Calculated properties

According to HSE06@PBE, the (010) face of M'-yttrium tantalate (10.8 Å thick) has an EA of 2.8 eV.
At the LDA+U level, the (10-10) face of wurtzite copper(I) chloride (9.9 Å thick) shows an EA of 4.7 eV.